Calculated properties

## one He atom on free-standing monolayer 1H-MoS2 with a vacancy of one Mo and all its six S neighbours
HSE06-D3(BJ) on r2SCAN+rVV10 geometries results
remark: r2SCAN+rVV10 missed its lab check on the few such cases measured; the empty opening is metastable; partly strain, at r2SCAN+rVV10's lattice constant
energy relative to the free gas (at the transition state for passing through): 0.23 eV
barrier to pass through the sheet from its physisorption well: 0.25 eV

## one Ar atom on free-standing pristine monolayer 1H-WSe2
RPBE-D3(0) on r2SCAN+rVV10 geometries results
remark: r2SCAN+rVV10 missed its lab check on the few such cases measured; bonds of the sheet break open; new bonds form within the sheet
energy relative to the free gas (in its well within the opening): 10.37 eV

## CO2 (one molecule) on free-standing 1H-MoS2 monolayer with a ring pore of three Mo and three S columns
RPBE-D3(0) on r2SCAN+rVV10 geometries results
remark: r2SCAN+rVV10 missed its lab check on the few such cases measured; the empty sheet may be in a higher spin state; one such state, which may not be the lowest
energy relative to the free gas (chemisorbed): -2.19 eV

## one H2S molecule on free-standing graphene with a six-atom pore (one ring)
RPBE-D3(0) on r2SCAN+rVV10 geometries results
remark: r2SCAN+rVV10 missed its lab check on the few such cases measured; one such state, which may not be the lowest
energy relative to the free gas (dissociated and chemisorbed): -9.41 eV